tetragonal Ba5Nd8Mn4O21 (I4/m) / r²SCAN+U / elastic constant (C16): 4.3 GPa
orthorhombic Cs5AsS4Cl2 (Amm2) / DFT-HSE06 / calculated band gap: 3.41 eV
orthorhombic BaAg2In10 (Fmmm) / DFT-r2SCAN / field gradient Vzz (Ba): 4.06 ×10²¹ V/m² / field gradient's asymmetry (Ba): 0.97 / quadrupole coupling size (Ba): 23.2 MHz / highest NQR line (Ba): 13.3 MHz / field gradient Vzz (Ag): -3.61 ×10²¹ V/m² / field gradient's asymmetry (Ag): 0.62
Nb3Ru4Zn (I4/mmm) / DFT-r2SCAN (remark: metallic, and in good metals electrons carry most of the heat) / bulk over shear modulus: 2.53 / longitudinal sound speed: 6.03 km/s / transverse sound speed: 3.07 km/s / mean sound speed: 3.44 km/s / Debye temperature: 414 K / minimum lattice thermal conductivity: 1.1 W/(m K)